DFT results

Task: estimate the DFT-r2SCAN result for the point defect N_O (6-fold site) in Ca₆TaO₈ in I4/mmm (1 in 16).
Answer: N(E) within ~0.4 eV of E_F 0.269 states/eV per atom

Task: estimate the DFT-HSE06 result for the (101) surface of CaCu4Zn4 in I4/m (11.4 Å film).
Answer: N(E) within ~0.2 eV of E_F 0.354 states/eV per atom